Simulation summary

crystal; space group; system; method; remark; result
Ti5Si3; P63/mcm; Bi substituting for Ti (8-fold site), 1 in 30; optPBE-vdW; doubtful: it includes the strain energy of another functional's geometry; substitution energy 4.60 eV
La3BiO6; R-3; P substituting for O (site 2 of 2), 1 in 24; DFT (PBEsol); -; "net spin moment of the cell 1 μB; largest spin moment on one atom 0.460 μB"
YCu3O4; Pm-3n; -; r2SCAN meta-GGA; -; density of states within about 0.4 eV of the Fermi level 0.391 states/eV per atom
GaAl4As4Sb; I-4m2; (100) surface, 8.2 Å film; HSE06 hybrid DFT; -; surface energy 0.71 J/m2
(101)-oriented tetragonal Zn5La4Ca surface; P4/mmm; film 10.8 angstroms in thickness; DFT (PBEsol); doubtful; density of states within about 0.2 eV of the Fermi level 1.018 states/eV per atom
rhombohedral ordered Ba0.5Sr0.5TlI3; R3; neutral Ba on the Tl site (site 2 of 2), supercell size: 30 atoms; r²SCAN+D3(BJ)-ATM; -; "net spin moment of the cell 1 μB; largest spin moment on one atom 0.363 μB"
rhombohedral SmNaSe2; R-3m; -; DFT (PBEsol); -; formation energy -1.54 eV/atom
vacancy-ordered double perovskite Rb2SnBr6; Fm-3m; -; evGW0@r²SCAN; -; calculated band gap 3.82 eV
(11-20)-oriented hexagonal CoRu2Mo surface; P-6m2; film 6.7 angstroms in thickness; WC; -; "density of states within about 0.2 eV of the Fermi level 1.185 states/eV per atom; spin polarisation near the Fermi level -23.43 %; largest spin moment on one atom 1.833 μB"
(10-10)-oriented rhombohedral Mg2BaLi2Si2 surface; R-3m; film 5.2 angstroms in thickness; r2SCAN meta-GGA; doubtful: it includes the strain energy of another functional's geometry; surface energy 0.97 J/m2
monoclinic Ga5InN5As; Cm; neutral Cu interstitial, 36 atoms per supercell, pure elements as reference; DFT (PBEsol); -; formation energy 2.44 eV
orthorhombic CaCsI3; Cmcm; Br on the I site (5-fold site), sublattice concentration 1/18; HSE06 hybrid DFT; -; "lattice constant a 4.663 Å; lattice constant b 16.07 Å; lattice constant c 12.05 Å; mean distance from the doped site to its 2 nearest neighbours 2.946 Å; change in volume per atom -0.952 %"
(100)-oriented monoclinic CuIr surface; C2/m; film 4.3 angstroms in thickness; DFT-LDA; doubtful: it includes the strain energy of another functional's geometry; surface energy 2.67 J/m2
La6RhCo; R-3; (10-10) surface, 9.7 Å film; HSE06 hybrid DFT; -; calculated band gap 0.00 eV
hexagonal InAg2Au3; P-6m2; neutral In vacancy, supercell size: 24 atoms; PBEsol+D3(BJ); doubtful; density of states within about 0.4 eV of the Fermi level 0.345 states/eV per atom
tetragonal InAlPd4La; I-4m2; -; PET-OMat-S (machine-learned potential); -; bulk modulus 109 GPa
monoclinic Al4Cu3Ag2Ti; Cm; -; DFT (PBEsol); -; elastic Debye temperature 293.8 K
(010)-oriented monoclinic Ag4SiSe4 surface; Cm; film 4.4 angstroms in thickness; DFT (PBEsol); -; work function 5.32 eV
TlYMg; -; film with its surfaces parallel to the (10-10) planes, ~13 Å thick, outermost Tl replaced by In; DFT (PBEsol); -; calculated band gap 0.00 eV
Rh2Co4Pt; R3m; (11-20) surface, 5.2 Å film; DFT (PBEsol); -; "mean distance to the nearest neighbour 2.396 Å; distance between the film's outermost nuclei 4.075 Å; shortest distance between two atoms 2.313 Å"
V11Ir; C2/m; -; optB88-vdW; -; density of states within about 0.4 eV of the Fermi level 1.266 states/eV per atom
In2GaP2Sb; Imm2; -; PET-OMat-S (machine-learned potential); -; bulk modulus 53 GPa
tetragonal AuSr2Sb; P4/mmm; neutral Au on the Sr site, 32 atoms per supercell, pure elements as reference; r²SCAN+SOC; doubtful: it includes the strain energy of another functional's geometry; formation energy 2.73 eV
cubic Ru3ZrC; Pm-3m; Ta on the Zr site, sublattice concentration 1/8; SCAN; -; density of states within about 0.4 eV of the Fermi level 0.300 states/eV per atom
(010)-oriented orthorhombic PbO surface; P212121; film 8.2 angstroms in thickness; HSE06 hybrid DFT; doubtful: a label or description may not fit the structure that was computed; surface energy 0.18 J/m2
D022 VAl3; I4/mmm; Rh substituting for V, 1 in 9; DFT (PBEsol); -; density of states within about 0.4 eV of the Fermi level 0.323 states/eV per atom
orthorhombic ordered In0.5Ga0.25Al0.25N; Amm2; -; DFT (PBEsol); -; "calculated widest gap near the Fermi level 0.688 eV; calculated gap between filled and empty levels 0.688 eV"
monoclinic GaCo2Zr2; C2/m; -; PBEsol+DMFT; -; "largest lasting moment of a d shell in the paramagnet 0.152 μB; largest instantaneous moment of a d shell 1.438 μB; mass enhancement of the quasiparticles 1.180"
hexagonal PtSr3; P6322; -; r2SCAN meta-GGA; -; "lattice constant a 7.429 Å; lattice constant c 7.110 Å; density 4.475 g/cm³; mean distance to the nearest neighbour 3.014 Å; mean distance from Pt to its 6 nearest neighbours 3.014 Å"
Sc2CoSi2; P4/mbm; -; r²SCAN+rVV10; -; volume 15.7 Å³/atom
monoclinic Cs5H4Br; C2/m; -; DFT (PBEsol); without LO-TO splitting; highest zone-center phonon 626 cm-1
Y3Al2N5; Immm; -; r2SCAN meta-GGA; -; volume 12.4 Å³/atom